compound; space group; case; experimental value; method; remark; result
MnV₂TeO₇; P-1; -; -; r²SCAN+U; -; heat of formation -2.10 eV/atom
4H-silicon carbide; P6₃mc; P_C–Oᵢ pair; -; DFT-HSE06; -; magnetic moment (q = -1) 0 Bohr magnetons
α-tellurium dioxide; P4₁2₁2; O/Te site exchange, charge: 0; -; DFT-r2SCAN; ends as another defect, in which an exchanged atom lies far from the site that it was given; formation energy of a pair of neighbouring anti-site defects 6.21 eV
A15 trimolybdenum silicide; -; (110)-oriented surface, terminated by a half layer of Si, with Mo beneath; -; DFT-r2SCAN; -; mean of the two principal surface stresses (tension positive) 3.1 N/m
Ba5Ta4O15; P-3m1; W on Ta's site, site 2c at 0 0 0.31; -; r²SCAN with HSE06 band edges; further charges may be stable; "zero-phonon line (ZPL) for hole capture at q = 0 3.67 eV; relaxation energy for hole capture in charge state 0 0.89 eV; average phonon energy for hole capture in charge state 0 84 meV; lower bound on the HR factor for hole capture at charge 0 10.6; classical hole capture barrier (q = 0) 2.15 eV; emission peak energy for radiative hole capture in charge state 0 2.77 eV"
baddeleyite titanium dioxide; -; Liᵢ defect; -; DFT-HSE06; further charges may be stable; "E(0/+1) - E_VBM 3.37 eV; donor ionization energy (0/+1) 0.47 eV"
ordered Ba₀.₂₅Sr₀.₇₅O; Cmmm; V_Sr defect, site 4f at 0.25 0.25 0.5; -; r²SCAN with HSE06 band edges; further charges may be stable; "no. of unpaired electrons for defect charge -1 1; no. of unpaired electrons for defect charge -2 0.00"
zinc telluride; F-43m; Cu_Zn defect; ZnTe (F-43m): defect level above the valence band 148 meV (for Cu, acceptor), defect level above the valence band 150 meV (for Cu, acceptor); r²SCAN+rVV10 with HSE06 band edges; -; "acceptor ionization energy (-1/0) 0.24 eV; E_CBM - E(-1/0) 2.08 eV"
Sc₆GeTe₅; C2/m; (10-1)-oriented surface, Sc-terminated, with Sc₄GeTe₅ beneath; -; DFT-r2SCAN; -; γ_surf 0.47 J/m2
SrGaTaO₅; C2/c; La_Sr defect, in the growth that favours it most; -; r²SCAN with HSE06 band edges; further charges may be stable; defect formation energy with EF halfway between the VBM and CBM -0.96 eV
2H-WS2; P63/mmc; O on S's site next to interstitial H; -; DFT-r2SCAN; -; "association energy ((O_S–Hᵢ)• formed from O_S× + Hᵢ•, isolated defects minus complex) 0.71 eV; association energy ((O_S–Hᵢ)× formed from O_S× + Hᵢ×, isolated defects minus complex) 0.57 eV"
Cu2GeTeS2; Imm2; -; -; DFT-r2SCAN; -; heat of formation -0.30 eV/atom
ordered Sr₀.₅Ca₀.₅P; P-62m; C_P defect, site 4h at 1/3 2/3 0.31, in the growth that favours it most; -; r²SCAN+rVV10 with HSE06 band edges; -; defect formation energy with EF halfway between the VBM and CBM 3.15 eV
ScAt₃; C2/m; -; -; r²SCAN+rVV10; -; V/N 41.3 Å³ per atom
Cu₄Mo₅O₁₇; P-1; (1-10)-oriented surface, O-terminated, with Cu, O and 2 O beneath, from the bulk band edges; -; DFT-r2SCAN; -; electron affinity χ 4.89 eV
chalcopyrite silver aluminum sulfide; -; Cr_Al defect; -; r²SCAN with HSE06 band edges; -; "E(0/+1) - E_VBM 1.05 eV; donor ionization energy (0/+1) 2.11 eV; acceptor ionization energy (-1/0) 2.08 eV; E_CBM - E(-1/0) 1.07 eV"
zircon-type hafnium silicate; -; Hf_Si defect; -; DFT-HSE06; -; "E(-2/0) - E_VBM 6.56 eV; E_CBM - E(-2/0) 0.68 eV; E(-4/-2) - E_VBM 7.18 eV; E_CBM - E(-4/-2) 0.06 eV"
zinc-blende gallium antimonide; -; interstitial H diffusion, charge state +1; -; CCSD(T) embedded in RPA+; The region's orbitals weren't clearly set apart from the rest in both structures, so the two regions may not be alike; migration energy for three-dimensional diffusion 0.53 eV
La2(SeO3)3; Pnma; F on O's site, site 4c at 0.16 0.25 0.07; -; r²SCAN with HSE06 band edges; -; emission linewidth at 300 K for electron capture by the 0 charge state 0.65 eV
La₁₄MgIn; P4/mmm; -; -; DFT-r2SCAN; -; V/N 35.5 Å³ per atom
Ca₄GeN₄; P2₁/c; V_Ge defect, in the growth that favours it most; -; r²SCAN with HSE06 band edges; -; defect formation energy with EF halfway between the VBM and CBM 3.48 eV
CaCe₂Br₆; C2/m; -; -; r²SCAN+rVV10; -; magnetic moment at the Ce site 1.43 Bohr magnetons
MoZn₆; Fm-3m; (110)-oriented surface, terminated by 4 Zn, with MoZn₂ beneath and, on the other side, MoZn₂-terminated, with 4 Zn beneath; -; DFT-r2SCAN; -; "averaged surface energy E_surf 1.58 J/m2; average tensile surface stress (τ11 + τ22)/2 0.5 N/m"
PtF4; Fdd2; (010) surface, ending in half a plane of F over half a plane of F and Pt, from the bulk band edges; -; DFT-HSE06; -; electron affinity χ 8.96 eV